First-principles data

Within HISS, H_i near the a-Al2O3/a-InGa3Zn2O8 interface (1.4 Å deep in the amorphous InGa3Zn2O8 measured from interface #2, number of bonds: 1 to O for charge +1 e, 2 to Ga for charge -1 e) (remark: one site in one model; shallow levels aren't counted) is found to have a stable defect charge from VBM to CBM of amorphous InGa3Zn2O8 of 1 e. Within ωB97M-V/C-PCM//B3LYP-D4, the aqueous cleavage of the Ga-O bond of Ga(OH)2(H2O)-OZn(OH)(H2O)2 (a cluster model of an oxide of In, Ga, Zn or Sn, such as IGZO or ITO) by HF2⁻ (3 extra explicit H2O, [etchant] = 1 M, incoming ligand coordinates to the metal first) (remark: this method missed its lab check; the metal has fewer neighbors than in many solids, so may react far more easily than its film; the metal may hold too few waters; ωB97M-V's barriers on metals are below measured ones; forms with a further bridge, which can be much lower, were left out) is found to have a Gibbs free energy barrier at 25 °C (largest rise from the reactants or any preceding minimum, including off-path minima) of 24.7 kJ mol⁻¹ and a common logarithm of the transition-state theory (TST) rate per bond per second in 1 molar etchant at 25 °C of 8.5. Within transition-state theory on r2SCAN-D4//PBE0-D3(BJ), the gas-phase reaction SeH(OH) → Se + H2O (remark: not checked against measurements; the products need a change of spin) is found to have a decadic logarithm of k∞ in s⁻¹ at a temperature of 200 °C of -5.6, a decadic logarithm of k∞ in s⁻¹ at a temperature of 300 °C of -2.3 and a decadic logarithm of k∞ in s⁻¹ at a temperature of 400 °C of 0.0. cleavage of the Mn(CO)–H bond in gas-phase MnH(CO) was studied in r2SCAN-D4//ωB97X-D3(BJ) (remark: not checked against measurements; a ligand is only loosely held, with no true bond), where its bond dissociation energy (BDE) at 0 K equals 3.15 eV. Within DFT-r2SCAN, Cd-doped GaN (P63mc, 1.39% of Ga sites substituted, 6.1×10²⁰ cm⁻³) (neutral dopants in a periodic supercell, undoped r2SCAN lattice parameters, without SOC) (remark: not checked against measurements; its carriers are neither clearly free nor bound; the valence band edge is ill-defined) is found to have a calculated average position of the spin-minority impurity-derived gap band with respect to the valence band top of 0.06 eV, a calculated E_bottom(in-gap impurity band, minority spin) − E_VBM of 0.00 eV, a calculated top of the minority-spin in-gap impurity band relative to the VBM of 0.14 eV, a minority-spin in-gap impurity band filling of 45 %, an in-gap IB weight on Cd (minority spin, ↓) of 8 % and a fraction of the minority-spin in-gap impurity band localized on the nearest neighbors of Cd of 31 %. the step in which adsorbed Al(C2H5)3F and adsorbed IrF5 react to give adsorbed Al(C2H5)2F and adsorbed Ir(C2H5)F5 on Al/Ir-terminated IrAl(110) was studied in harmonic transition-state theory on optB88-vdW//rev-vdW-DF2 (remark: the same calculation in rev-vdW-DF2 missed its lab check on barriers; a bond is so stretched that an adsorbate may be little more than its pieces; a lower path, on which other bonds change too, may exist; a lower minimum lies just before the saddle; only an estimate, as no saddle converged; further bonds break past the saddle), where its base-10 logarithm of the per-site forward rate constant in s⁻¹ at 200 °C and unit coverages equals -8.5, its base-10 logarithm of the per-site forward rate constant in s⁻¹ at 300 °C and unit coverages equals -4.5 and its base-10 logarithm of the per-site forward rate constant in s⁻¹ at 400 °C and unit coverages equals -1.7. Within rev-vdW-DF2, CH3NC(CH3)NCH2 adsorbed on the mixed aluminum/scandium-terminated (111) face of Al3Sc already covered with 12.1 nitrogen atoms per square nanometer (slab cell with a surface area of 1.16 nm²) (remark: the surface itself rearranges; the layer has a lower arrangement that the search missed; may include a further rebuilding of the surface) is found to have a smallest bond length between C of the adsorbate and Al of the surface of 2.00 Å, a smallest bond length between N of the adsorbate and Al of the surface of 1.96 Å, a smallest bond length between N of the adsorbate and Sc of the surface of 2.26 Å, a length of the longest C-N bond within the adsorbed species of 1.51 Å and a C-C bond length of the adsorbed species of 1.50 Å. the transfer of one C atom from CNH2* to the Si/Ti-terminated C54-TiSi2(131) surface (axes a < b < c) to give NH2* and C* was studied in RPBE//rev-vdW-DF2 (remark: the surface itself rearranges), where its Ea from the adsorbed reactant equals 1.14 eV. An O atom (neighbours Zn at 1.94 Å (which has 4 O), In at 2.05 Å (5 O), In at 2.16 Å (5 O)) in a-InGaZnO (In:Ga:Zn = 4:2:3) (defect-free quenched configuration #1, spectral broadening 1 eV, measured ZnO peak used as the energy calibration standard) was studied in r2SCAN with half a core hole (remark: not checked against measurements; a learned potential made the glass), where its absolute height of the 1st of 5 peaks in the oxygen K-edge absorption spectrum equals 1.07 Mb, its σ_abs at O K-edge peak 2 of 5 equals 1.00 Mb, its O K-edge absorption cross section at the 3rd of 5 peaks equals 0.90 Mb, its cross section at the 4th of 5 maxima in the O K-edge XANES equals 0.46 Mb and its cross section at the 5th of 5 maxima in the O K-edge XANES equals 0.46 Mb. Within HSE06 on r2SCAN geometries, an O atom (bonded to 2 In, 1 Ga and 1 Zn; 3.41 Å from the defect) at interstitial H (charge -1; as a hydroxyl; nearest metals Ga at 2.4 Å, Zn at 2.5 Å, Zn at 2.5 Å, Ga at 2.8 Å and In at 3.0 Å) in a-InGaZnO (In:Ga:Zn = 1:4:1) (remark: such values missed their lab check; a learned potential made the glass; it may ionize in a larger cell; metals trap two of the electrons, and in HSE06 such forms are almost never as stable as charge +1) is found to have a NQCC C_Q for ¹⁷O of 2.04 MHz. Within rev-vdW-DF2, cleavage of bromine from surface-bound SiBrI2, with SiI2 and Br both staying adsorbed, on TaSi2(10-12) terminated by silicon is found to have a TS Br···Si distance (bond cleavage) of 3.10 Å, a magnitude of the TS imaginary frequency with the slab atoms held fixed of 51 cm-1, a net QTAIM charge on the adsorbate in the transition state of -0.63 e and a ZPE(TS) − ZPE(reactant state) of -0.01 eV. Within r2SCAN+rVV10//rev-vdW-DF2, tmeda adsorbed on Al/Ni-terminated NiAl(110) (tmeda: tetramethylethylenediamine) (remark: the same calculation in rev-vdW-DF2 missed its lab check) is found to have an energy of adsorption (negative = exothermic) of -1.57 eV and a ΔE_form with CH4, NH3 and H2 gases as the energy reference of 4.92 eV.